r2SCAN meta-GGA run on Cu3SbSe4 (P-43m, no. 215), Se-site P, 1 of 16 replaced finished: ΔE_sub = 0.7 eV
r2SCAN meta-GGA run on YCo2Ge2 (P4/nmm), (100) surface, 8.0 Å film finished: mean distance to the closest neighbouring atom = 2.422 angstrom, film thickness (nucleus to nucleus) = 6.447 angstrom, minimum interatomic distance = 2.274 angstrom
TASK run on MgLa3Y2 (P4/mmm), (101) surface, 10.6 Å film finished: calculated band gap Eg = 0.0 eV
revTPSS run on pyrite-type GeN2(001) slab, 4.7-Å-thick slab finished: calculated band gap Eg = 1.4 eV
r2SCAN meta-GGA run on Al3Co2Fe(110) slab (P4/mmm, no. 123), 6.0-Å-thick slab (remark: doubtful) finished: magnetization M = 0.6 μB/atom
r2SCAN meta-GGA run on Ti2MoNi (P4/mmm), (110) surface, 6.6 Å film finished: γ_surf = 2.3 J m⁻²
TASK run on MgFeAlO4 (Imma), neutral Al-on-Mg antisite, 28-atom cell (remark: doubtful) finished: net μ_spin per cell = 0.015 Bohr magnetons, highest spin moment of any atom = 4.131 Bohr magnetons
r2SCAN+SOC run on Sc7Te (Cmcm, no. 63), Te-site I, 1 of 4 replaced (remark: doubtful: it includes the strain energy of another functional's geometry) finished: ΔE_sub = 1.1 eV
HSE06 hybrid DFT run on AlPdSr2(11-20) slab (R3m, no. 160), 8.7-Å-thick slab (remark: doubtful: it includes the strain energy of another functional's geometry) finished: γ_surf = 0.6 J m⁻²
r2SCAN meta-GGA run on La2RhPtP2 (P3m1), neutral La vacancy, 54-atom cell finished: DOS within ~0.4 eV of EF = 0.433 states/eV per atom
r2SCAN meta-GGA run on ordered Sr0.5Ca1.5Zn(110) slab (P4mm, no. 99), 10.5-Å-thick slab (remark: doubtful) finished: DOS within ~0.2 eV of EF = 0.954 states/eV per atom
DFT-LDA run on Al4Ni2RhIr (P4/mmm, no. 123) finished: DOS within ~0.2 eV of EF = 0.404 states/eV per atom
HISS run on Al2InAsSb2(010) slab (Imm2, no. 44), 12.9-Å-thick slab finished: electron affinity = 4.1 eV
DFT (PBEsol) run on mercury selenide(100) slab (Pmn21, no. 31), 15.8-Å-thick slab finished: ionization energy = 4.9 eV [experiment: HgSe (F-43m): ionisation energy = 5.8 eV (photoelectric threshold)]
MACE-MPA-0 (machine-learned potential) run on Au8Ni(001) slab (I4/mmm, no. 139), 6.0-Å-thick slab finished: γ_surf = 1.0 J m⁻²
WC run on RuNi2Cu2 (R-3m), (0001) surface, 10.2 Å film finished: DOS within ~0.2 eV of EF = 0.854 states/eV per atom
PET-OMAD-S (machine-learned potential) run on HfPt2NiSi4 (Pm), Au substituting for Pt (9-fold site), 1 in 8 finished: ΔE_sub = 1.4 eV
B3LYP run on La3SeO3 (R-3, no. 148) finished: calculated band gap Eg = 1.2 eV
PET-OMat-S (machine-learned potential) run on InPd2Ce(10-10) slab (P63/mmc, no. 194), 4.0-Å-thick slab finished: γ_surf = 0.9 J m⁻²
DFT (PBEsol) run on GaCuPdIr(110) slab (F-43m, no. 216), 4.2-Å-thick slab finished: E_vac − EF = 5.0 eV
r2SCAN meta-GGA run on Al2GaMn(100) slab (I4/mmm, no. 139), 5.6-Å-thick slab (remark: doubtful: two programs disagree under PBEsol) finished: spin polarisation in the vicinity of the Fermi level = -29.22 %
MACE-MPA-0 (machine-learned potential) run on AuInBi (P3m1) (remark: without LO-TO splitting) finished: highest Γ-point phonon frequency = 112 cm-1
DFT (PBEsol) run on SnInYBr6(11-20) slab (P312, no. 149), 7.4-Å-thick slab finished: mean distance to the closest neighbouring atom = 2.729 angstrom, film thickness (nucleus to nucleus) = 6.429 angstrom, minimum interatomic distance = 2.652 angstrom
vdW-DF-C09 run on InTi3S6 (P-3m1, no. 164), neutral S vacancy (site 2 of 3), 30-atom supercell finished: DOS within ~0.4 eV of EF = 0.533 states/eV per atom
r2SCAN meta-GGA run on Cu3Ni2Pt(11-20) slab (P3m1, no. 156), 3.9-Å-thick slab finished: magnetization M = 0.3 μB/atom
DFT (PBEsol) run on Nb2Ta5 (I4/mmm, no. 139) finished: DOS within ~0.2 eV of EF = 1.340 states/eV per atom, G_Hill = 55.82 GPa, VRH-averaged elastic modulus E = 153.3 GPa, C11 = 282.9 GPa, C12 = 160.6 GPa, C13 = 160.1 GPa
HSE03 run on Cd3Zr(111) slab (Pm-3m, no. 221), 7.5-Å-thick slab finished: DOS within ~0.2 eV of EF = 0.851 states/eV per atom
r2SCAN meta-GGA run on Y3ScO6 (R-3), Au substituting for Sc (site 1 of 2), 1 in 4 finished: lattice parameter along the a axis = 9.487 angstrom, c-axis lattice parameter = 10.95 angstrom, average nearest-neighbor distance at the 6-coordinate dopant site = 2.195 angstrom, volume change per atom = 0.821 %
DFT (PBEsol) run on MoMnF5 (C2/c), neutral Mn vacancy, 28-atom cell finished: net μ_spin per cell = 5 Bohr magnetons, highest spin moment of any atom = 4.482 Bohr magnetons
HSE06 hybrid DFT run on YbCuAs2 (P4/nmm), Sn substituting for As (8-fold site), 1 in 16 finished: DOS within ~0.4 eV of EF = 0.468 states/eV per atom
DFT (PBEsol) run on Ca3Zn2Si4 (C2/m) finished: volume per atom = 20 Å3/atom
DFT (PBEsol) run on AlInScN3(010) slab (C2/c, no. 15), 14.0-Å-thick slab finished: E_vac − EF = 4.8 eV